[DFT-PBEsol] triiron tetraselenide (C2/m), spins alternating (010) planes: DOS within ~0.4 eV of EF = 0.930 states/eV per atom, relative energy vs. the run started from ferromagnetic order = -0.12 meV per Fe atom
[rev-vdW-DF2] Sn2SbTaO6 (Amm2): me* = 0.42 m_e
[GW (G0W0@PBEsol)] SnPtS4 (P-3m1): calculated direct band gap = 1.934 eV
[PET-MAD-S 1.6 (machine-learned potential)] Zr4GeP7 (Pm): mean atomic volume = 17.1 Å³/atom